Computed values

rev-vdW-DF2 predicts that N(CH₃)₂_ads + H₂O_ads → HN(CH₃)₂_ads + OH_ads over Mo(321) (remark: this method missed its lab check) has an Ea relative to separately adsorbed reactants of 0.59 eV. RPBE//rev-vdW-DF2 predicts that cyclo[C(C)CCHCHCHCH]* + O* → cyclo[C(C)CCCHCHCH]* + OH* on Ru(101̄5) has an Ea relative to separately adsorbed reactants of 1.92 eV.